DFT results

initially bare In0.5Ga0.5As(110), after adsorbing 2.7 Cl per nm² (1.46 nm² cell) was studied in r2SCAN+rVV10 (remark: a rebuilt layer, which a real surface needn't reach; from a provisional projection; the alloy is an ordered stand-in), where its ⟨ICOHP⟩ of intact In–As back bonds before modification (lifted surface In bearing 2 added Cl) equals -4.79 eV and its average ICOHP(In–As) after modification over the back bonds that remain intact for a lifted surface In bound to 2 added Cl equals -4.29 eV. Within r2SCAN+rVV10, HCl-covered GaAs(110) (4.4 HCl/nm², initially bare) (1.35 nm² cell) (remark: from a provisional projection) is found to have a mean ICOHP of the intact Ga–As back bonds before modification, for surface Ga bonded to 1 Cl of the added atoms of -5.45 eV and a mean ICOHP of the intact Ga–As back bonds after modification, for surface Ga bonded to 1 added Cl of -4.98 eV.